crystal  symmetry  theory  main component Vzz of the EFG tensor at Hg [×10²¹ V/m²]  EFG asymmetry parameter η at the Hg site  magnitude of the Hg quadrupole coupling constant [MHz]  position of the highest-frequency peak in the mercury NQR spectrum [MHz]
HgGeSe  P3m1  r2SCAN+rVV10  -2.60  0.00  24.3  12.2